Computed values

Calculations on Cl on O's site in amorphous Ga-Zn oxide (Ga:Zn = 1:1) with HSE (remark: a learned potential made the glass; not checked against measurements) yield an O vacancy filling energy standard deviation across sites (½Cl2 as the source, initial charge 0, final charge +1, Fermi energy at the CBM) of 0.45 eV and an O vacancy filling energy standard deviation across sites (½Cl2 as the source, initial charge +2, final charge +1, Fermi energy at the CBM) of 0.50 eV.